Computed values

crystal & case & method & remark & ΔE$_{f}$ [eV per atom] \\
\hline
Pt$_{3}$SSe$_{2}$Te$_{3}$ & isolated sheet & MACE-MPA-0 (machine-learned potential) & doubtful: it includes the strain energy of another functional's geometry & -0.35 \\